DFT results

InGa$_{5}$Sb$_{3}$BiAs$_{2}$ in Pm, #6 / SCAN0 (remark: doubtful: it includes the strain energy of another functional's geometry) / ΔH$_{mix}$ relative to InGa$_{5}$Sb$_{3}$As$_{3}$ (Pmm2) and InGa$_{5}$Sb$_{3}$Bi$_{3}$ (Pmm2) 9.710 meV/atom